{"compound": "interstitial H at the coincidence heterointerface joining Al-terminated θ-phase CuAl2(001) to Ta-terminated WC-structured TaN(0001)", "system": "most stable site, solute coverage 1 atom per 1.08 nm², 3:15 coincidence cell, 15° rotation, TaN strained 0.1% and -3.7%", "method": "r2SCAN meta-GGA", "remark": "an idealized interface, with no sites tried inside the TaN", "smallest H-Ta spacing around the H solute [Å]": 1.93, "smallest H-Al spacing around the H solute [Å]": 2.18, "Bader charge on the H solute atom [e]": -0.77, "Voronoi volume of the H solute [Å^3]": 9.0}